Computed values

Crystal  Symmetry  Case  Functional  V/N [Å^3/atom]
PtPdB₂  I4̄m2  at 4.5 GPa  vdW-DF-cx  13